First-principles data

| formula | symmetry | functional | remark | result |
|---|---|---|---|---|
| Ru₂TaZr | Fm3̄m | MACE-MPA-0 (machine-learned potential) | - | wavenumber of the lowest-lying optical phonon at the Brillouin zone centre (negative if imaginary) 101.4 cm⁻¹ |
| Nb₄Ta₃Hf | P4/mmm | PET-OMat-S (machine-learned potential) | - | C44 10.88 GPa; νH 0.449; isotropic aggregate VP 3.853 km/s; isotropic aggregate VS 1.169 km/s; elastic Debye temperature θD 149.4 K |
| FePt₂Ir | Pmmm | hybrid DFT (HSE06) | not the ground state | density of electronic states g(E) within roughly 0.2 eV on either side of the Fermi level 0.415 states/eV per atom; near-EF spin polarization -24.29 %; maximum atom-resolved spin moment 3.650 μ_B |
| Al₄Ga₃ZnLa₂ | P4̄m2 | hybrid DFT (HSE06) | - | density of electronic states g(E) within roughly 0.2 eV on either side of the Fermi level 0.361 states/eV per atom |
| MnV₂Ta | Immm | MACE-MPA-0 (machine-learned potential) | - | wavenumber of the lowest-lying optical phonon at the Brillouin zone centre (negative if imaginary) 127.2 cm⁻¹ |
| BiBaBS₄ | C2/m | DFT (LDA) | doubtful: it includes the strain energy of another functional's geometry | E_f -1.02 eV atom⁻¹ |
| PdRb₂Cl₃Br | Amm2 | DFT (PBEsol) | - | average electronic part of the relative permittivity 2.829; zero-frequency electronic refractive index (directional average) 1.682 |
| Hg₂Zn₂SeTe₃ | P3m1 | Stillinger-Weber (force field) | without LO-TO splitting | maximum zone-center phonon frequency (no LO-TO splitting) 272 cm⁻¹ |